Computed values

With DFT (PBEsol), we obtain for zincblende Al<sub>0.67</sub>Sc<sub>0.33</sub>N with 4.17% of the anion sites occupied by P (stress-free, Al<sub>32</sub>Sc<sub>16</sub>P<sub>2</sub>N<sub>46</sub> SQS supercell, one configuration) (remark: not checked against measurements) an energy relative to the wurtzite phase of 98.6 meV per formula unit.
With DFT (PBEsol), we obtain for aluminum-doped, cation-deficient Zn<sub>0.67</sub>Mg<sub>0.33</sub>O, hexagonal BN-like polymorph with planarity enforced, 12.5% dopant and 6.25% compensating vacancies on cation sites (stress-free, Zn<sub>23</sub>Mg<sub>16</sub>Al<sub>6</sub>O<sub>48</sub> SQS supercell, one configuration) (remark: not checked against measurements) an energy relative to the wurtzite phase of 6.9 meV per formula unit.
Calculations on layered hexagonal AlN alloyed with Ga and Gd (4.17% and 4.17% of the cation sublattice, respectively), flat layers imposed (stress-free, Al<sub>44</sub>Ga<sub>2</sub>Gd<sub>2</sub>N<sub>48</sub> SQS supercell, one configuration) with r2SCAN meta-GGA (remark: not checked against measurements) yield an energy relative to the wurtzite phase of 255.7 meV per formula unit.
With r2SCAN+rVV10, we obtain for rock salt Zn0.67Mg0.33O with Se on 2.08% of the anion sites (stress-free, Zn<sub>32</sub>Mg<sub>16</sub>O<sub>47</sub>Se SQS supercell, one configuration) (remark: this method missed its lab check) an energy relative to the wurtzite phase of 53.9 meV per formula unit.